Computed values

Crystal	Symmetry	Method	Remark	InGaN2–InAlN2 mixing energy (Cm endmembers as reference) [meV/atom]
In3AlGa2N6	Cm	DFT-r2SCAN	doubtful: it includes the strain energy of another functional's geometry	-1.781